First-principles data

| Compound | Space group | System | Functional | Mean distance to the nearest neighbour [Å] | Distance between the film's outermost nuclei [Å] | Shortest distance between two atoms [Å] |
|---|---|---|---|---|---|---|
| AcGaF6 | R-3m | (11-20) surface, 3.6 Å film | HSE06 | 1.976 | 2.526 | 1.897 |